Calculated properties

Cu(100), with half a layer of Cl in fourfold hollows (c(2×2)), butanethiol adsorbed, in-plane cell area 1.01 nm² by optB88-vdW//r2SCAN+rVV10 (remark: not checked against measurements) => adsorption energy for molecular (undissociated) adsorption, negative if favourable -0.54 eV
amorphous InGaZnO4 with 6.9 OH per nm², O atom (in C3H8AlO2; bonded to H and Al) of the adsorbed product of the step O-AlMe(OiPr)* + H2O → O-Al(OH)(OiPr)* + CH4 (earlier: AlMe2(OiPr) monomer binds at O-H and loses Me as CH4), coverage 0.86 per nm² by HSE06 ΔSCF on r2SCAN+rVV10 geometries (remark: not checked against measurements; one small patch, and a learned potential made the glass; the surface is metastable, as it has a lower form; the product may have lower forms) => ΔEB(O 1s) relative to O bound to 2 H in H2O(g) -3.30 eV
CuAu-ordered Ga0.5Al0.5As (space group P-4m2), tantalum at an interstitial site (Ta_{i}), alloy with ordered site occupancies by DFT-r2SCAN (remark: the spin is unsure; a lower state may be missing) => N_unpaired (q = +2) 3, N_unpaired (q = +1) 2, N_unpaired (q = 0) 1, N_unpaired (q = -1) 0.0, local magnetic moment on the Ta atom in charge state +2, within its PAW sphere 1.47 Bohr magnetons, local magnetic moment on the Ta atom in charge state +1, within its PAW sphere 1.00 Bohr magnetons
free pair of neutral argon and niobium atoms, most stable electronic state found, E = 0 for the dissociated atoms by scalar-relativistic ωB97M-V (remark: not checked against measurements) => pair potential V(r) at r = 0.25 Å 7998.0 eV, pair potential V(r) at r = 0.3 Å 5267.7 eV, pair potential V(r) at r = 0.35 Å 3676.6 eV, pair potential V(r) at r = 0.4 Å 2582.0 eV, pair potential V(r) at r = 0.45 Å 1837.2 eV, pair potential V(r) at r = 0.5 Å 1348.7 eV
a-Al2O3 with an OH site density of 7.2 sites/nm², reaction butanal → butanal* (bound by its C and its O), in-plane cell area 1.11 nm² by r2SCAN+rVV10 (remark: this method missed its lab check on barriers; one patch of a glass that a learned potential made; the slab has a lower form) => TS energy relative to separated reactants -0.64 eV
amorphous indium gallium zinc oxide with an atomic ratio of In:Ga:Zn = 1:1:2, O atom (bonded to 2 Ga and 2 Zn; to 2 Ga and 1 Zn without the defect; 2.92 Å from the defect) at an O vacancy (charge 0; the missing O was bonded to 2 In and 2 Zn; nearest metals Zn at 1.7 Å, In at 2.2 Å, In at 2.6 Å, Zn at 3.0 Å and Ga at 3.1 Å) by DFT-r2SCAN (remark: not checked against measurements; a learned potential made the glass; with the core hole its sign may differ) => O 1s binding energy shift in the initial-state approximation, relative to the O mean in the pristine film 0.48 eV, defect-induced initial-state shift in the O 1s binding energy of the same atom 0.50 eV
(0001) surface of β-Si3N4 bearing 6.0 NH2 and 6.0 NH per square nanometer, band of the N-H stretch of weakly hydrogen-bonded NH bonded to two Si (one mode per cell) at the reacting site after the step N-H* + Si(nPr)Cl3 → N-Si(nPr)Cl2* + HCl, 1.5 nm² per periodic cell by r2SCAN+rVV10 (remark: such values missed their lab check in r2SCAN+rVV10; the product may have lower forms) => band position (harmonic approximation) 3461 1/cm, harmonic vibrational frequency upon H-to-D isotopic substitution 2528 1/cm
clean Pt(111), one impact of a neutral 14.3 eV Xe atom, incident axis tilted 45° from the surface normal, two top-layer Pt atoms 1.40 and 1.12 Å off axis, slab T = 0 K, depth from the top host atom (+ below, − above) by r2SCAN molecular dynamics (remark: one trajectory, not a mean) => depth of the incident particle at 89.9 fs -1.62 Å, depth of the incident particle at 93.6 fs -1.57 Å, depth of the incident particle at 130.5 fs -1.72 Å, depth of the incident particle at 171.8 fs -2.55 Å, depth of the incident particle at 232.2 fs -3.90 Å, depth of the incident particle at 272.6 fs -4.80 Å